DD-PBE0 on HSE06 geometries predicts that Ir on Ga's site in zinc-blende GaAs (F-43m) (charge +1, spin 1/2, about C3v symmetry, nucleus: Ga with 4 As at 2.45 to 2.46 Å, 8.07 Å from the atom with the most spin, mean of 3 alike) (remark: sensitive to the k-mesh; rough, as it's sensitive to the k-mesh; the isotropic part lacks core polarization) has a ⁶⁹Ga isotropic hyperfine coupling of 29.2 MHz and a b(⁶⁹Ga) (axial hf term, A∥ = a + 2b) of 1.00 MHz.

HSE06 predicts that Fe substituting for La (Fe_{La}) in hexagonal lanthanum(III) oxide (P-3m1, #164) (charge +1, spin 3, about Cs symmetry, nucleus: La with 7 O at 2.31 to 2.68 Å, 5.97 Å from the atom with the most spin) (remark: hardly checked against measurements for such a metal; the isotropic part lacks core polarization) has a ¹³⁹La Fermi contact hyperfine coupling of -0.41 MHz and an anisotropic ¹³⁹La hyperfine coupling constant b (A∥ = a + 2b) of 4.42 MHz.

r²SCAN+rVV10 predicts that a short-circuited RuO2(100)/Hf0.5Zr0.5O2(001)/RuO2(100) capacitor with a polar Pca2_1 film and O-terminated electrodes (8 cation planes thick, ordered alloy, rutile RuO2 strained to fit the film, abrupt single-domain model, polarization counted from cubic fluorite, with 1/2 N added for each outermost cation at its top interface, polarized away from the top interface) (remark: not checked against measurements; an energy is sensitive to spin; the reference film became distorted at an interface; includes any change in the interface's reconstruction) has an uncorrected N incorporation energy at the stoichiometric interface, referenced to N2 at 0 K of 2.26 eV per N added.

r²SCAN predicts that an O atom (neighbours Ga at 1.84 Å (which has 5 O), Ga at 1.88 Å (4 O), Ga at 2.05 Å (4 O); 2.45 Å from the defect) at an O vacancy with one H 2.2 Å away (charge -1; as H on metal; the missing O was bonded to 3 Ga; the metals nearest to the vacant site are Ga at 1.5 Å, Ga at 1.6 Å, Ga at 2.2 Å, In at 3.2 Å and Ga at 3.4 Å) in amorphous In-Ga-O with In:Ga = 1:5 (remark: not checked against measurements; a learned potential made the glass; metals trap two of the electrons, and in HSE06 such forms are almost never as stable as charge +1; without the cell's charged background, about 0.2 eV higher per unit of positive charge; with the core hole its sign may differ) has a ΔEB(O 1s, initial state) with respect to the pristine-film O average of -0.07 eV and an O 1s binding energy shift without final-state effects, relative to the same atom in the absence of the defect of -0.73 eV.

r²SCAN on HSE06 geometries gives Sc substituting for Mg complexed with Al substituting for Mg (Sc_{Mg}–Al_{Mg}) in rock-salt magnesia (charge +1, spin 1/2, about C2v symmetry, nucleus: Al with 6 O at 1.93 to 1.99 Å, part of the defect, 3.02 Å from the atom with the most spin) a ²⁷Al CQ of 2.19 MHz and a Voronoi spin population of the atom of 0.013 electrons.

r²SCAN gives interstitial H complexed with a substitutional Sn impurity (H_{i}–Sn_{C}) in carbon (Fd-3m, #227) (total magnetization (μB): 0 for q = +1, 1 for q = 0) (remark: the pair isn't bound at some charges) a generalised configuration coordinate offset ΔQ between the +1 and 0 charge states of 2.18 amu^½ Å and a largest atomic displacement between the +1 and 0 charge states of 0.81 Å.

rev-vdW-DF2 gives Mo(N(CH3)2)4 on Mo(110) with 14.3 Zn atoms per nm² preadsorbed (surface cell area 1.75 nm²) (remark: this method missed its lab check on clean surfaces; an adsorbed state may be short-lived; it binds differently on the clean surface) a ΔE_ads relative to the clean surface (positive = weaker adsorption) of 3.03 eV.

r²SCAN predicts that manganese interstitial at the Lomer edge dislocation in elemental silicon (Fd-3m, #227) (Burgers vector 1/2⟨110⟩, line along ⟨110⟩, glide plane (001), core structure: 5/7 ring, one defect per 15.4 Å of line) (remark: the crystal between the cell's cores is strongly sheared) has a nearest-neighbor distance of Mn in bulk, q = +1 of 2.42 Å, a Löwdin charge of Mn in the bulk, charge state +1 of 0.80 e and a m_Hirshfeld(Mn) in the bulk, q = +1 of 3.27 Bohr magnetons.

HSE06 on r²SCAN+rVV10 geometries gives Br-substituted 2H-WSe2 (P63/mmc, 6.25% of the Se sublattice, 2.0×10²¹ dopants/cm³) (bulk layered host at its undoped r2SCAN+rVV10 lattice constants, regularly spaced neutral dopants, without spin-orbit effects) (remark: not checked against measurements) a Fermi level relative to the conduction band minimum in the rigid-band model of the undoped host with the same number of electrons of 0.310 eV and a N(EF) of the undoped host with rigid bands filled to the same electron concentration of 1.4e+22 per eV per cm³.

PBEsol ΔSCF on r²SCAN+rVV10 geometries gives an As atom (bonded to 3 H, and to Hf of the surface) of intact adsorbed AsH3 on aminated m-HfO2(001) with 3.8 bridging NH2/nm² and 3.8 bridging OH/nm² (0.95 nm⁻² coverage) (remark: not checked against measurements; the surface is metastable, as it has a lower form) a ΔBE(As 3d5/2) vs. gas-phase AsH3 (reference As bonded to 3 H) of -1.19 eV.

DD-PBE0 on HSE06 geometries gives Ga on Si's site next to interstitial C in 4H-SiC (P63mc) (4H polytype, charge 0, spin 1/2, on the quasi-cubic site of Si, about Cs symmetry, nucleus: Si with 5 C at 1.84 to 1.98 Å, 1.97 Å from the atom with the most spin) a Voronoi spin population of the atom of 0.048 electrons.

LAK on r²SCAN geometries predicts that a Zn atom (bonded to 4 O; 3.67 Å from the defect) at an O vacancy (charge +2; the missing O was bonded to 1 In, 1 Ga and 2 Zn; nearest metals Ga at 2.1 Å, Zn at 2.4 Å, In at 2.6 Å, Zn at 2.8 Å and In at 3.1 Å) in amorphous In-Ga-Zn oxide (In:Ga:Zn = 2:1:2) (remark: such values missed their lab check; a learned potential made the glass; includes a lasting rearrangement of the glass) has a ⁶⁷Zn quadrupolar coupling constant C_Q of 24.2 MHz.

PBEsol ΔSCF on HSE06 geometries gives an Al atom (bonded to 4 O at 1.70 to 1.84 Å; 3.0 Å from the defect's centre; 1.9 Å into the amorphous Al2O3 from the interface) at an O vacancy with added S (charge +2; 0.7 Å into the amorphous InGaZnO4 from the interface) in a stack of amorphous Al2O3 film on amorphous InGaZnO4 (remark: atoms' shifts narrowly missed their lab check; one small model of the interface; includes a wider rearrangement of the stack; atoms move off their sites; the frozen core made Al's shifts 12% off in test molecules) an Al 2p binding energy shift relative to the average inside the defect-free amorphous Al2O3 of 0.49 eV, a ΔE_init(Al 2p) relative to the mean binding energy inside defect-free a-Al2O3 of 0.58 eV and a screening contribution to the Al 2p binding-energy shift with respect to the average inside the a-Al2O3 without the defect of -0.09 eV.

rev-vdW-DF2 predicts that SiBr3Cl adsorbed on Si-terminated HfSi(210) (axes b < c < a) (remark: this method missed its lab check on binding energies) has a harmonic ΔG_ads at 200 °C, 10 Pa of 0.42 eV, a harmonic ΔG_ads at 300 °C, 10 Pa of 0.68 eV and a harmonic ΔG_ads at 400 °C, 10 Pa of 0.93 eV.

HSE06 ΔSCF on r²SCAN+rVV10 geometries gives a surface Zn atom (bonded to 3 O, and to N of the adsorbate; 0.1 Å above the adsorbate-free surface's top heavy atom; one of 2 alike) beside the adsorbed product of the step N2H4 → NHNH2* + H* (N2H4 dissociates at a bond to H) on bare wurtzite ZnO(10-10) (coverage 0.75 per nm²) (remark: the product may have lower forms) a XPS chemical shift of Zn 2p3/2 from the substrate component of 0.01 eV.

r²SCAN molecular dynamics gives the recoil ejection of AlCl from the surface of initially bare Al(100), then modified (added Cl: 3.1 per nm²) (kick along the outward normal to the group fragment of 1 Al and 1 Cl as a whole, which has 1 Al-Al and 2 Al-Cl bonds to the surface and whose Al lies 1.87 Å below the highest atom, 1.27 nm² cell at 0 K, one trajectory after a recoil of 5.009 eV) a largest displacement in the slab (as the fragment of 1 Al and 1 Cl comes clear) of 1.77 Å.

r²SCAN gives Al on Hf's site near the interface of monoclinic HfO2(001) on amorphous SiO2 (0.6 Å into monoclinic HfO2 from interface 2, site bonded to 7 O) (remark: one site in one model; the same calculation in HSE06 missed its lab check) an ε(0/-1) − E_VBM (monoclinic HfO2) of 0.46 eV.

LAK on r²SCAN geometries gives an O atom (bonded to 1 Ga and 2 Zn; 3.64 Å from the defect) at interstitial H (charge -1; as a hydroxyl; nearest metals Ga at 2.4 Å, Ga at 2.4 Å, Ga at 2.7 Å, Zn at 2.8 Å and Ga at 3.1 Å) in amorphous Ga-Zn-O with Ga:Zn = 2:1 (remark: such values missed their lab check; a learned potential made the glass; metals trap two of the electrons; includes a lasting rearrangement of the glass; the sign means little, as η is near 1) a ¹⁷O quadrupolar coupling constant C_Q of -4.16 MHz.

rev-vdW-DF2//r²SCAN+rVV10 predicts that GaN(10-10), with one OH on each top Ga and one H on each top N, after adsorbing 4.1 HF per nm² (0.99 nm² cell) (remark: a rebuilt layer, which a real surface needn't reach) has a change in the vacuum level from the unmodified surface, with potentials aligned deep in the slab of -0.34 eV.

r²SCAN+rVV10//rev-vdW-DF2 predicts that Ru(EtCp)(dmpd) adsorbed on Ru(10-15) precovered with 5.9 NH per nm² (1.69 nm² cell, dmpd: 2,4-dimethylpentadienyl) (remark: the search may have missed a lower arrangement of the layer; a rough estimate, and no saddle; the path's top lies elsewhere) has an E_pen through the adlayer (relative to the gas phase) of 0.24 eV.

HSE06 on r²SCAN+rVV10 geometries gives ZnO:Cd (8.33 cat%), layered hexagonal structure with the layers fixed flat (epitaxial constraint: wurtzite-phase (0001), biaxial strain -3%, single quasirandom configuration, Zn44Cd4O48) (remark: not checked against measurements) an anion-aligned VBM shift from the wurtzite film of -0.06 eV and a conduction-band edge referenced to that of the wurtzite film, with anion-site alignment of -0.13 eV.

r²SCAN+rVV10 predicts that a surface O atom (bonded to Si, and to Mo of the adsorbate; 0.4 Å below the adsorbate-free surface's top heavy atom) beside the adsorbed product of the step O-H* + O-MoCl4* → (O)2MoCl3* + HCl (earlier: MoCl5 binds at O-H and loses Cl as HCl) on a-SiO2 with OH coverage of 4.1 nm⁻² (0.69 nm⁻² coverage) (remark: one small patch, and a learned potential made the glass; the surface is metastable, as it has a lower form; the product may have lower forms) has a length of the O–Si bond of 1.63 Å and an interatomic distance of the O-Mo bond (substrate to adsorbate) of 1.85 Å.

r²SCAN gives an O atom (bonded to 4 In at 2.08 to 2.27 Å) in amorphous In-Zn oxide (In:Zn = 5:1) (defect-free, quenched sample 3) (remark: such values missed their lab check; a learned potential made the glass) a ¹⁷O quadrupolar coupling constant C_Q of -2.52 MHz and an EFG asymmetry parameter η of 0.09.

r²SCAN gives an O atom (bonded to 2 In, 1 Ga and 1 Zn at 1.88 to 2.57 Å) in amorphous multicomponent oxide with In, Ga and Zn cations in a mole ratio of 5:1:3 (defect-free, melt-quenched sample 5) (remark: such values missed their lab check; a learned potential made the glass) a ¹⁷O quadrupolar coupling constant C_Q of 3.79 MHz and an EFG asymmetry parameter η of 0.43.